DFT results

Compound & Case & Functional & Remark & Impurity segregation energy with respect to a substitutional lattice site in bulk RhAl (negative if bound) [eV] \\
\hline
phosphorus substituted for rhodium at the coincidence interface of RhAl(110) and oxygen-terminated alpha-quartz SiO2(0001) & on the most open Rh position, 1 solute per 1.25 nm², 10:6 surface-cell ratio, 0° in-plane rotation, SiO2 under 0.9% and -1.1% strain & r²SCAN & not checked against measurements; an idealized interface, with no sites tried inside the SiO2; the partner has distorted & -6.40 \\
Σ3 (112)[1-10] symmetric tilt CSL boundary in CsCl-type RhAl with Al substituted by Zn & segregation site: most open Al, boundary area per solute atom = 0.87 nm² & r²SCAN & not checked against measurements & 0.20 \\